{"formula": "a-Si3N4 slab terminated by NH2 (4.3 nm⁻²) and NH (4.3 nm⁻²)", "case": "reaction N-H* + Mo(NtBu)2(NMe2)2 → N-Mo(NtBu)2(NMe2)* + HNMe2 (Mo(NtBu)2(NMe2)2 = bis(tert-butylimido)bis(dimethylamido)molybdenum) at a full inhibitor layer of acetic acid (bound by AcOH + NH2* → C2H3O2* + NH3; 4.3 per nm²), supercell area 1.16 nm², p_gas = 10 Pa", "xc": "transition-state theory on r2SCAN+rVV10", "remark": "not checked against measurements; an unconfirmed saddle; crowded by its periodic images; its edge-sharing tetrahedra may be unusually reactive; one patch of a glass that a learned potential made; the slab has a lower form; with estimated vibrations", "log10(net TOF / s⁻¹) at 150 °C, without competing reactions": -19.9, "log10(net TOF / s⁻¹) at 250 °C, without competing reactions": -17.1, "log10(net TOF / s⁻¹) at 350 °C, without competing reactions": -15.2}
{"formula": "amorphous SiO2 film surface with an areal OH density of 4.1/nm²", "case": "reaction Ru(dmbd)(CO)3 → Ru(dmbd)(CO)2* + CO (Ru(dmbd)(CO)3 = tricarbonyl(2,3-dimethylbutadiene)ruthenium) at a full inhibitor layer of acetic acid (bound by AcOH + OH* → C2H3O2* + H2O; 3.4 per nm²), less one molecule per cell,, supercell area 1.45 nm², p_gas = 10 Pa", "xc": "transition-state theory on r2SCAN+rVV10", "remark": "not checked against measurements; one patch of a glass that a learned potential made; the slab has a lower form; with estimated vibrations", "log10(net TOF / s⁻¹) at 150 °C, without competing reactions": -15.1, "log10(net TOF / s⁻¹) at 250 °C, without competing reactions": -12.6, "log10(net TOF / s⁻¹) at 350 °C, without competing reactions": -10.8}